PET-OMAD-S (machine-learned potential) predicts that Hf3Bi (Pm-3n) has a shear modulus (Hill average) of 31.81 GPa, a Young's modulus (Hill average) of 86.90 GPa, an elastic constant C11 of 210.2 GPa, an elastic constant C12 of 56.97 GPa, an elastic constant C44 of 15.99 GPa and a Poisson's ratio (Hill average) of 0.366. SevenNet-l3i5 (machine-learned potential) gives Li2BaGeO4 (I-42m) a shear modulus (Hill average) of 32.88 GPa, a Young's modulus (Hill average) of 85.86 GPa, an elastic constant C11 of 123.5 GPa, an elastic constant C12 of 61.01 GPa, an elastic constant C13 of 50.01 GPa and an elastic constant C33 of 100.2 GPa. PET-MAD-S 1.6 (machine-learned potential) predicts that Mg2AgZn2Hg (C2/m) has a shear modulus (Hill average) of 28.26 GPa, a Young's modulus (Hill average) of 74.92 GPa, a highest zone-centre vibration of the computed cell of 251.8 cm⁻¹, a Poisson's ratio (Hill average) of 0.325, a longitudinal speed of sound in a polycrystal of 3.819 km/s and a transverse speed of sound in a polycrystal of 1.943 km/s. PET-OMAD-S (machine-learned potential) gives PdZnAgCu (P4mm) a shear modulus (Hill average) of 30.90 GPa, a Young's modulus (Hill average) of 86.27 GPa, an elastic constant C11 of 142.7 GPa, an elastic constant C12 of 133.1 GPa, an elastic constant C13 of 136.5 GPa and an elastic constant C33 of 152.1 GPa. PET-OMAD-S (machine-learned potential) gives SrZnAsF (P4/nmm) a shear modulus (Hill average) of 31.14 GPa, a Young's modulus (Hill average) of 78.94 GPa, an elastic constant C11 of 123.5 GPa, an elastic constant C12 of 25.76 GPa, an elastic constant C13 of 36.95 GPa and an elastic constant C33 of 73.39 GPa. SevenNet-l3i5 (machine-learned potential) predicts that AgLiHgSiTe4 (I-4) has a shear modulus (Hill average) of 11.62 GPa, a Young's modulus (Hill average) of 30.85 GPa, an elastic constant C11 of 43.35 GPa, an elastic constant C12 of 25.72 GPa, an elastic constant C13 of 24.36 GPa and an elastic constant C33 of 35.28 GPa. PET-OMat-S (machine-learned potential) predicts that Au2CuSiTe4 (I-4) has a shear modulus (Hill average) of 16.40 GPa, a Young's modulus (Hill average) of 44.67 GPa, an elastic constant C11 of 67.82 GPa, an elastic constant C12 of 48.48 GPa, an elastic constant C13 of 46.43 GPa and an elastic constant C33 of 65.62 GPa. PET-OMAD-S (machine-learned potential) predicts that MoW3N4 (Amm2) has a shear modulus (Hill average) of 114.2 GPa, a Young's modulus (Hill average) of 309.1 GPa, a Poisson's ratio (Hill average) of 0.353, a longitudinal speed of sound in a polycrystal of 5.879 km/s, a transverse speed of sound in a polycrystal of 2.804 km/s and an elastic Debye temperature of 435.1 K. MACE-MPA-0 (machine-learned potential) predicts that Li2TlBiO4 (I-42m) has a shear modulus (Hill average) of 12.32 GPa, a Young's modulus (Hill average) of 34.20 GPa, an elastic constant C11 of 127.2 GPa, an elastic constant C12 of 49.30 GPa, an elastic constant C13 of 47.45 GPa and an elastic constant C33 of 39.07 GPa. PET-OMat-S (machine-learned potential) gives CaMg2Ag3 (P4/mmm) a shear modulus (Hill average) of 21.37 GPa, a Young's modulus (Hill average) of 56.29 GPa, an elastic constant C11 of 63.71 GPa, an elastic constant C12 of 42.85 GPa, an elastic constant C13 of 43.47 GPa and an elastic constant C33 of 75.60 GPa. GGA-PBEsol gives TaNbAsP (Pc) a shear modulus (Hill average) of 110.1 GPa, a Young's modulus (Hill average) of 278.4 GPa, a Poisson's ratio (Hill average) of 0.264, a longitudinal speed of sound in a polycrystal of 5.958 km/s, a transverse speed of sound in a polycrystal of 3.373 km/s and an elastic Debye temperature of 440.6 K. SevenNet-0 (machine-learned potential) predicts that SrAl2O4 (P21/m) has a shear modulus (Hill average) of 74.90 GPa, a Young's modulus (Hill average) of 190.0 GPa, a highest zone-centre vibration of the computed cell of 654.5 cm⁻¹, a Poisson's ratio (Hill average) of 0.268, a longitudinal speed of sound in a polycrystal of 7.453 km/s and a transverse speed of sound in a polycrystal of 4.193 km/s. r²SCAN predicts that LaO2 (C2/m) has a shear modulus (Hill average) of 54.04 GPa, a Young's modulus (Hill average) of 142.4 GPa, a Poisson's ratio (Hill average) of 0.318, a longitudinal speed of sound in a polycrystal of 5.749 km/s and a transverse speed of sound in a polycrystal of 2.972 km/s. PET-OMAD-S (machine-learned potential) gives MgCd4Se5 (R3m) a shear modulus (Hill average) of 13.94 GPa, a Young's modulus (Hill average) of 38.26 GPa, an elastic constant C11 of 72.98 GPa, an elastic constant C12 of 40.56 GPa, an elastic constant C13 of 36.09 GPa and an elastic constant C33 of 76.71 GPa. PET-MAD-S 1.6 (machine-learned potential) gives MgGa2SnN4 (Pmm2) a shear modulus (Hill average) of 82.44 GPa, a Young's modulus (Hill average) of 209.0 GPa, a Poisson's ratio (Hill average) of 0.268, a longitudinal speed of sound in a polycrystal of 6.853 km/s, a transverse speed of sound in a polycrystal of 3.860 km/s and an elastic Debye temperature of 548.0 K. PET-OMAD-S (machine-learned potential) gives Cu5PdSn2 (I4/mmm) a shear modulus (Hill average) of 34.72 GPa, a Young's modulus (Hill average) of 95.43 GPa, a highest zone-centre vibration of the computed cell of 224.2 cm⁻¹, an energy of mixing from Pd3Sn and Cu3Sn in the Pm-3m structure of -7.875 meV/atom, a Poisson's ratio (Hill average) of 0.374 and a longitudinal speed of sound in a polycrystal of 4.225 km/s.